Computed values

missing O atom with H added, near the boundary of amorphous HfO2 on amorphous SiO2, a-SiO2 side of interface 1, d = 5.5 Å by r2SCAN (remark: one site in one model; one charge is only metastable; the passivant doesn't stay bonded at the defect; the same calculation in HSE06 missed its lab check) -> thermodynamic charge-state transition energy (+3/+1) measured from the valence band top of amorphous HfO2 -0.11 eV, thermodynamic charge-state transition energy (+2/+1) measured from the valence band top of amorphous HfO2 -1.66 eV